Computed values

At the r2SCAN+rVV10 level, the reaction O-H* + HfCl4 → O-HfCl3* + HCl at a full inhibitor layer of (dimethylamino)trimethylsilane (bound by SiMe3(NMe2) + H* → SiC3H9* + C2H7N; 3.1 per nm²) on hydroxylated monoclinic HfO2(-111) surface with 2.3 terminal and 2.3 bridging OH groups per nm² (cell footprint 1.31 nm²) (remark: not checked against measurements; a higher saddle may lie on the way; an unconfirmed saddle) shows a transition-state energy (relative to the separated reactants) of 2.49 eV, an activation barrier (from the adsorbed state) of 2.83 eV and a shift of the transition-state energy by the inhibitor (inhibited less uninhibited surface, each at its best site) of 4.97 eV. At the transition-state theory on rev-vdW-DF2//r2SCAN+rVV10 level, Mo(CO)6 adsorbed on a full inhibitor layer of trichloro(propyl)silane (bound by Si(nPr)Cl3 → SiC3H7Cl2* + Cl*; 1.7 per nm²) on bare TiN(100) (1.78 nm² cell, gas at 10 Pa) (remark: not checked against measurements; with estimated vibrations) shows a log10 of the equilibrium fractional coverage by the intact molecule, ignoring reactions (250 °C) of -6.7. According to r2SCAN+rVV10, the reaction O-H* + Ru(PhEt)(Et-chd) → O-Ru(Et-chd)(PhEt·H)* (Ru(PhEt)(Et-chd) = (1-ethyl-1,4-cyclohexadiene)(ethylbenzene)ruthenium) on α-cristobalite SiO2(101) slab terminated by single silanols at a coverage of 4.9 nm⁻² (cell footprint 1.63 nm²) has a H-C distance at the transition state (a bond that the reaction forms) of 1.34 Å, a Ru-O distance at the transition state (a bond that the reaction forms) of 2.34 Å, a O-H distance at the transition state (a bond that the reaction breaks) of 1.29 Å and a lower bound on the transition state's imaginary frequency of 1157 cm-1.